First-principles data

Q: What does PBEsol give for O-deficient, Er-doped monoclinic ZrO2 (P21/c), 6.25% of cation sites holding Er and 1.56% of O sites empty for charge neutrality (coherent with the (111) plane of the polar phase at +2% biaxial strain, in its own most stable orientation, one SQS supercell (Zr30Er2O63)) (remark: not checked against measurements)?
A: The energy relative to the polar Pca21 film is -9.0 meV per formula unit.